First-principles data

When the (010) Nb3HfC2N2 surface [Cm] (4.6 Å thick) is calculated with r2SCAN+SOC, the density of states within about 0.2 eV of the Fermi level is 0.656 states/eV per atom.
When the (100) surface of FrLiHgSe2 [I-4m2] (6.6 Å film) is calculated with DFT (PBEsol), the mean distance to the nearest neighbour is 2.737 Å, the distance between the film's outermost nuclei is 4.852 Å and the shortest distance between two atoms is 2.419 Å.
When GdCoSi3 (gadolinium cobalt silicide) [I4mm] is calculated with DFT (PBEsol), the lattice constant a is 4.029 Å and the lattice constant c is 9.463 Å.
We ran DFT (PBEsol) on the (100) La2SrS2F4 surface [I4/mmm] (6.0 Å thick) and found that its surface energy is 0.92 J/m².